DFT results

With DFT-HSE06, we obtain for an O atom (bonded to 3 Al at 1.76 to 1.95 Å; 5.8 Å into the amorphous Al2O3 from the interface) in a stack of Al2O3 on cation-terminated In0.5Ga0.5As(001) (remark: one small model of the interface; the alloy is an ordered stand-in) a ground-state intrinsic atomic orbital (IAO) charge on the oxygen atom of -0.89 e.
With DFT-HSE06, we obtain for an added O atom (bonded to 1 O at 1.42 Å and 1 Si at 1.68 Å with an angle of 105°; 1.3 Å into the amorphous SiO2 from the interface) at interstitial O (charge 0; 1.3 Å into the amorphous SiO2 from the interface) in a stack of o-phase HfO2(100) on an amorphous SiO2 layer (remark: one small model of the interface) a ground-state intrinsic atomic orbital (IAO) charge on the oxygen atom of -0.45 e.
With DFT-HSE06, we obtain for an O atom (bonded to 3 Al at 1.76 to 2.08 Å; 4.8 Å from the defect's centre; 3.5 Å into the amorphous Al2O3 from the interface) at an O vacancy (charge 0; 5.4 Å into the amorphous Al2O3 from the interface) in a stack of a-Al2O3/β-Ga2O3(-201) (remark: one small model of the interface; the glass has partly ordered) a ground-state intrinsic atomic orbital (IAO) charge on the oxygen atom of -0.89 e.
With DFT-HSE06, we obtain for an O atom (bonded to 2 Si at 1.68 Å with an angle of 145°; 3.7 Å from the defect's centre; 2.7 Å into the amorphous Si4O5N2 from the interface) at interstitial H (charge +1; 4.9 Å into the amorphous Si4O5N2 from the interface) in a stack of Si4O5N2 on (001) silicon (remark: one small model of the interface) a ground-state intrinsic atomic orbital (IAO) charge on the oxygen atom of -0.90 e.
With DFT-HSE06, we obtain for an O atom (bonded to 1 Zn at 1.99 Å and 2 Hf at 1.99 to 2.14 Å; at the interface) in a stack of amorphous HfO2 film on amorphous InGa3Zn2O8 (remark: one small model of the interface) a ground-state intrinsic atomic orbital (IAO) charge on the oxygen atom of -0.92 e.
With DFT-HSE06, we obtain for an O atom (bonded to 2 Si at 1.62 to 1.64 Å with an angle of 142°; 3.5 Å from the defect's centre; 1.4 Å into the amorphous SiO2 from the interface) at a Si dangling bond (backed by three Si, a model of the Pb1 centre) (charge +1; 1.4 Å into the Si from the interface) in a stack of model structure 2 for the SiO2-on-Si(001) system (remark: one small model of the interface) a ground-state intrinsic atomic orbital (IAO) charge on the oxygen atom of -0.90 e.
With DFT-HSE06, we obtain for an O atom (bonded to 2 Al at 1.77 to 1.90 Å and 1 Ga at 1.86 Å; 0.4 Å into the amorphous Al2O3 from the interface) in a stack of amorphous Al2O3 film on amorphous InGaZn4O7 (remark: one small model of the interface) a ground-state intrinsic atomic orbital (IAO) charge on the oxygen atom of -0.86 e.
With DFT-HSE06, we obtain for an O atom (bonded to 1 Si at 1.61 Å and 1 Hf at 2.01 Å with an angle of 141°; 0.1 Å into the amorphous SiO2 from the SiO2/HfO2 interface nearest the channel's lower face) in a stack of HfO2/SiO2/Si(001) (remark: one small model of the interface) a ground-state intrinsic atomic orbital (IAO) charge on the oxygen atom of -0.88 e.
Calculations on an O atom (bonded to 3 Si at 1.75 to 1.82 Å; 4.5 Å from the defect's centre; 5.1 Å into the amorphous SiO2 from the interface) at an O vacancy (charge +2; 3.3 Å into the amorphous SiO2 from the interface) in a stack of o-phase Hf0.5Zr0.5O2(100) on an amorphous SiO2 layer with DFT-HSE06 (remark: one small model of the interface; the alloy is an ordered stand-in) yield a ground-state intrinsic atomic orbital (IAO) charge on the oxygen atom of -0.85 e.
Calculations on an O atom (bonded to 2 Zn at 1.90 to 2.15 Å, 1 Ga at 2.04 Å and 1 In at 2.07 Å; 6.4 Å into the amorphous In3GaZn2O8 from the interface) in a stack of amorphous HfO2 film on amorphous In3GaZn2O8 with DFT-HSE06 (remark: one small model of the interface) yield a ground-state intrinsic atomic orbital (IAO) charge on the oxygen atom of -1.04 e.
With DFT-HSE06, we obtain for an O atom (bonded to 2 Ga at 1.91 to 1.93 Å and 1 Zn at 1.98 Å; 4.2 Å into the amorphous InGa3Zn2O8 from the interface) in a stack of amorphous Al2O3 on amorphous InGa3Zn2O8 (remark: one small model of the interface) a ground-state intrinsic atomic orbital (IAO) charge on the oxygen atom of -0.97 e.
With DFT-HSE06, we obtain for an O atom (bonded to 1 In at 2.14 Å and 3 Hf at 2.21 to 2.40 Å; 1.5 Å into the amorphous HfO2 from the interface) in a stack of amorphous HfO2 film on amorphous InGaZnO4 (remark: one small model of the interface) a ground-state intrinsic atomic orbital (IAO) charge on the oxygen atom of -0.83 e.
Calculations on an O atom (bonded to 2 Si at 1.59 Å with an angle of 166°; 6.0 Å into the amorphous SiO2 from the interface) in a stack of relaxed Si0.5Ge0.5(001) capped with SiO2 with DFT-HSE06 (remark: one small model of the interface; the alloy is an ordered stand-in) yield a ground-state intrinsic atomic orbital (IAO) charge on the oxygen atom of -0.93 e.
With DFT-HSE06, we obtain for an O atom (bonded to 1 Si at 1.66 Å and 3 Ga at 2.21 to 2.27 Å; 1.0 Å into the β-Ga2O3 from the interface) in a stack of amorphous SiO2 on β-Ga2O3(-201) (remark: one small model of the interface) a ground-state intrinsic atomic orbital (IAO) charge on the oxygen atom of -0.82 e.
With DFT-HSE06, we obtain for an O atom (bonded to 3 Al at 1.77 to 1.84 Å; 2.6 Å from the defect's centre; 3.8 Å into the amorphous Al2O3 from the interface) at an O vacancy (charge +2; 5.2 Å into the amorphous Al2O3 from the interface) in a stack of amorphous ZrO2 film on amorphous Al2O3 (remark: one small model of the interface; includes a wider rearrangement of the stack) a ground-state intrinsic atomic orbital (IAO) charge on the oxygen atom of -0.91 e.
Calculations on an O atom (bonded to 2 Si at 1.57 to 1.74 Å with an angle of 152°; 3.2 Å from the defect's centre; 2.2 Å into the amorphous SiO2 from the interface) at interstitial H (charge -1; 4.3 Å into the amorphous SiO2 from the interface) in a stack of SiO2 on (001)-oriented Si0.75Ge0.25 strained to match the silicon lattice with DFT-HSE06 (remark: one small model of the interface; the alloy is an ordered stand-in) yield a ground-state intrinsic atomic orbital (IAO) charge on the oxygen atom of -0.92 e.
Calculations on an O atom (bonded to 2 Si at 1.61 Å with an angle of 138°; 5.4 Å into the amorphous SiO2 from the interface at the C face (000-1) of 4H-SiC) in a stack of model 2 of a 4H-SiC slab with SiO2-covered polar surfaces with DFT-HSE06 (remark: one small model of the interface) yield a ground-state intrinsic atomic orbital (IAO) charge on the oxygen atom of -0.92 e.
Calculations on an O atom (bonded to 3 Al at 1.81 to 1.97 Å; 3.2 Å into the amorphous Al2O3 from the interface at the N face (000-1) of Al0.25Ga0.75N) in a stack of Al0.25Ga0.75N(0001)–Al2O3 interface structure with DFT-HSE06 (remark: one small model of the interface; the glass has partly ordered) yield a ground-state intrinsic atomic orbital (IAO) charge on the oxygen atom of -0.89 e.
Calculations on an O atom (bonded to 4 Zr at 2.14 to 2.34 Å; 2.2 Å into the amorphous ZrO2 from the interface) in a stack of amorphous ZrO2 film on amorphous SiO2 with DFT-HSE06 (remark: one small model of the interface) yield a ground-state intrinsic atomic orbital (IAO) charge on the oxygen atom of -0.84 e.
Calculations on an O atom (bonded to 4 Hf at 2.07 to 2.53 Å; 5.2 Å into the amorphous HfO2 from the interface) in a stack of HfO2/InAs(001) stack (In-terminated substrate) with DFT-HSE06 (remark: one small model of the interface) yield a ground-state intrinsic atomic orbital (IAO) charge on the oxygen atom of -0.79 e.